Simulation summary

* intermetallic TiNiAg in I4mm, substitutional zinc on the nickel site (Zn_{Ni}), 1 in 9: PBEsol near-Fermi-level density of states (DOS, window half-width ≈ 0.4 eV) 0.549 states/eV per atom
* hexagonal ZrO in P-62m, substitutional platinum on the zirconium site (Pt_{Zr}) (6-fold site), 1 in 27: PBEsol near-Fermi-level density of states (DOS, window half-width ≈ 0.4 eV) 0.227 states/eV per atom
* Ti2O3 in Immm, Zr substituting for Ti, 25% Zr: LDA near-Fermi-level density of states (DOS, window half-width ≈ 0.4 eV) 0.534 states/eV per atom
* intermetallic Tl3CdBi in P2_1/m: PBEsol near-Fermi-level density of states (DOS, window half-width ≈ 0.4 eV) 0.443 states/eV per atom
* intermetallic MgGa5 in C2/m, neutral vacant magnesium site (Va_{Mg}), 36-atom cell: HSE06 near-Fermi-level density of states (DOS, window half-width ≈ 0.4 eV) 0.323 states/eV per atom
* Lu2FeS4 in Fd-3m, Se substituting for S, 1 in 16: PBEsol near-Fermi-level density of states (DOS, window half-width ≈ 0.4 eV) 0.483 states/eV per atom, spin polarization near EF -97.81 %, net magnetic moment of the simulation cell (spin only) 16.01 μ_B, maximum spin magnetic moment on a single atom 3.231 μ_B
* TaRh3 in R-3m: HSE06 near-Fermi-level density of states (DOS, window half-width ≈ 0.4 eV) 0.373 states/eV per atom
* La4SbAs2Te in P2/m, neutral vacant antimony site (Va_{Sb}), 32-atom cell: PBEsol near-Fermi-level density of states (DOS, window half-width ≈ 0.4 eV) 0.450 states/eV per atom
* Ti5RhSb2 in I4/mcm: r2SCAN+SOC near-Fermi-level density of states (DOS, window half-width ≈ 0.4 eV) 1.146 states/eV per atom
* yttrium iridium palladium carbide Y2IrPdC in P4/mmm, substitutional lutetium on the yttrium site (Lu_{Y}), 1 in 12: vdW-DF-cx near-Fermi-level density of states (DOS, window half-width ≈ 0.4 eV) 0.411 states/eV per atom
* zirconium titanium selenide ZrTiSe4 in P2/m, substitutional indium on the titanium site (In_{Ti}), 1 in 4: GFN1-xTB (tight binding) near-Fermi-level density of states (DOS, window half-width ≈ 0.4 eV) 0.810 states/eV per atom
* In3N2As in P3m1, substitutional carbon on the nitrogen site (C_{N}) (site 1 of 2), 1 in 8: vdW-DF-cx near-Fermi-level density of states (DOS, window half-width ≈ 0.4 eV) 0.121 states/eV per atom
* palladium gallium phosphide Pd5GaP in P4/mmm, substitutional indium on the gallium site (In_{Ga}), 1 in 4: BEEF-vdW near-Fermi-level density of states (DOS, window half-width ≈ 0.4 eV) 0.216 states/eV per atom
* A15 Nb3In, substitutional tungsten on the niobium site (W_{Nb}), 1 in 24: HSE06 near-Fermi-level density of states (DOS, window half-width ≈ 0.4 eV) 1.040 states/eV per atom
* Y9Al3N2 in P-3m1, neutral Y vacancy (13-fold site), 28-atom cell: HSE06 near-Fermi-level density of states (DOS, window half-width ≈ 0.4 eV) 0.515 states/eV per atom
* Hf2ZrNi4Si4 in C2/m, neutral Si vacancy (6-fold site), 33-atom cell: r2SCAN+rVV10 (remark: doubtful: a label or description may not fit the structure that was computed) near-Fermi-level density of states (DOS, window half-width ≈ 0.4 eV) 0.414 states/eV per atom
* hafnium zirconium tantalum sulfide Hf2ZrTaS8 in Cm: HSE06+D3(BJ) near-Fermi-level density of states (DOS, window half-width ≈ 0.4 eV) 0.210 states/eV per atom
* nickel silver sulfide Ni6AgS8 in R-3, neutral interstitial sulfur (S_{i}), 30-atom cell: HSE12s near-Fermi-level density of states (DOS, window half-width ≈ 0.4 eV) 0.350 states/eV per atom
* CoCuSn2 in P-6m2, neutral Sn vacancy (next to 6 Co), 32-atom cell: r2SCAN+rVV10 near-Fermi-level density of states (DOS, window half-width ≈ 0.4 eV) 0.671 states/eV per atom
* famatinite (Cu3SbS4), substitutional tin on the sulfur site (Sn_{S}), 25% Sn: HSE06 near-Fermi-level density of states (DOS, window half-width ≈ 0.4 eV) 0.276 states/eV per atom
* intermetallic Ta2Co in I4/mcm, substitutional sodium on the tantalum site (Na_{Ta}), 1 in 16: HSEsol near-Fermi-level density of states (DOS, window half-width ≈ 0.4 eV) 0.619 states/eV per atom
* intermetallic Mg3RhAg in C2/c, substitutional cadmium on the magnesium site (Cd_{Mg}) (next to 2 Ag, 9 Mg and 3 Rh), 1 in 18: PBEsol near-Fermi-level density of states (DOS, window half-width ≈ 0.4 eV) 0.389 states/eV per atom
* chromium nickel nitride CrNiN2 in I-42d, neutral vacant chromium site (Va_{Cr}), 32-atom cell: PBEsol near-Fermi-level density of states (DOS, window half-width ≈ 0.4 eV) 0.632 states/eV per atom, net magnetic moment of the simulation cell (spin only) 0.000 μ_B, maximum spin magnetic moment on a single atom 0.000 μ_B
* La2RuIrP2O2 in P-4m2: HSEsol near-Fermi-level density of states (DOS, window half-width ≈ 0.4 eV) 0.133 states/eV per atom